Calculated properties

## a-Al2O3 (7.2 OH/nm²), N atom (bonded to 2 C and Si, and to Al of the surface) of intact adsorbed SiMe3(NMe2), coverage 0.90 per nm²
PBEsol ΔSCF on r²SCAN+rVV10 geometries results
remark: its lab check passed, but had no case like this; one small patch, and a learned potential made the glass; the surface is metastable, as it has a lower form
N 1s binding energy (referenced to the vacuum level of the adsorbate-free surface, calibrated to one measured line): 404.97 eV

## c-Si, substitutional Cu, net spin 0 μB at charge -1 and 1 μB at charge -2
DD-r²SCAN results
remark: the spin is unsure
ΔQ (-1/-2): 1.32 amu^½ Å
maximum atomic displacement between charge states -1 and -2: 0.08 Å